Calculated properties

Sn₂SSe₂Te (space group P3m1, #156) by DFT (LDA) -> average DOS within approximately ±0.2 eV of the Fermi level 0.440 states/eV per atom
BaYAs (space group I4/mmm) by DFT-PBE -> average DOS within approximately ±0.2 eV of the Fermi level 1.031 states/eV per atom